DFT results

crystal & space group & case & method & result & observed \\
\hline
GaS & Pnnm & - & DFT-HSE06 & calculated smallest direct gap 2.922 eV & GaS (hexagonal, P63/mmc): smallest direct gap 3.05 eV \\
In$_{2}$GaTeSe$_{2}$ & No. 8 & freestanding sheet, thickness 1 layer & r2SCAN+D3(BJ) & enthalpy of formation -0.51 eV/atom & - \\